Computed values

interstitial molecular O2 in amorphous In-Ga-Zn-O with In:Ga:Zn of 3:2:1, at a site beside a void where it rests at charge 0 as a triplet O2 molecule, with O bonded to no metal, and O bonded to no metal, Fermi level at the conduction band minimum, against O2 gas by HISS (remark: a learned potential made the glass; not checked against measurements, and a related check on crystals missed; without dispersion; one site in one model) → formation energy (charge 0) 1.40 eV, formation energy (charge -1) 0.50 eV, formation energy (charge -2) -0.36 eV
HCO adsorbed on Co(0001) by RPBE//rev-vdW-DF2 (remark: the same calculation in rev-vdW-DF2 missed its lab check) → formation energy (against CH4(g), H2O(g) and H2(g)) 2.28 eV
Mo(cyclo[C(CHCH3)CHCHCHCHCH]) adsorbed on Mo(110) by optB88-vdW//rev-vdW-DF2 (remark: the same calculation in rev-vdW-DF2 missed its lab check) → formation energy (against Mo(s), CH4(g) and H2(g)) 6.28 eV
an O vacancy holding two H in amorphous In-Ga-Zn oxide (In:Ga:Zn = 4:1:1), mean over sites, Fermi level at the conduction band minimum, against ½O2 and ½H2 by HISS (remark: a learned potential made the glass; not checked against measurements) → formation energy (charge +2) 2.91 eV, formation energy (charge 0) 4.05 eV
a-In-Zn-O (In:Zn = 1:3) containing an F_i defect, at a site where it rests at charge -1 as a fluoride ion, with F bonded to Zn at 2.04 Å, In at 2.31 Å, Zn at 2.36 Å, Fermi level at the conduction band minimum, against ½F2 by HSE06 (relaxed in HSE06) (remark: a learned potential made the glass; not checked against measurements; one site in one model) → formation energy (charge -1) -2.90 eV
SiH3 adsorbed on Si/Ti-terminated Ti5Si3(0001) by rev-vdW-DF2 (remark: this method missed its lab check; the program warned about an electronic state) → formation energy (against SiH4(g) and H2(g)) -2.10 eV
Ni(CH2CHCH) adsorbed on the Al/Ni-terminated (110) surface of NiAl precovered with Al at 12.8 nm⁻², 0.94 nm² cell by optB88-vdW//rev-vdW-DF2 (remark: the same calculation in rev-vdW-DF2 missed its lab check on clean surfaces) → formation energy (against Ni(s), CH4(g) and H2(g)) 2.41 eV, change in adsorption energy from the clean surface (positive if weaker) -1.43 eV
CCCH(O)CHCHCH ring adsorbed on Ru(10-15) by r²SCAN+rVV10//rev-vdW-DF2 (remark: the same calculation in rev-vdW-DF2 missed its lab check) → formation energy (against H2O(g), CH4(g) and H2(g)) 5.92 eV
O atom adsorbed on the Pt(111) surface by rev-vdW-DF2 (remark: this method missed its lab check) → formation energy (against H2O(g) and H2(g)) 1.08 eV
CH2CHO on W(110) by r²SCAN+rVV10//rev-vdW-DF2 (remark: the same calculation in rev-vdW-DF2 missed its lab check) → formation energy (against CH4(g), H2O(g) and H2(g)) 0.57 eV
SiI2CH2CHCH2 adsorbed on CoSi(100) exposing both Co and Si atoms by RPBE//rev-vdW-DF2 (remark: the same calculation in rev-vdW-DF2 missed its lab check; a pose with a barely broken bond is lower; some starts fell apart, so it may be short-lived) → formation energy (against CH4(g), SiH4(g), HI(g) and H2(g)) 0.65 eV
O-site N dopant in low-density a-InGaZnO4 (5.53 g/cc), at an O site originally bonded to Ga at 1.86 Å, Zn at 1.96 Å, In at 2.11 Å, Fermi level at the conduction band minimum, against ½N2 and ½O2 by HSE06 hybrid DFT (remark: a learned potential made the glass; not checked against measurements, and a related check on crystals missed; one site in one model) → formation energy (charge +1) 5.38 eV, formation energy (charge -1) 3.63 eV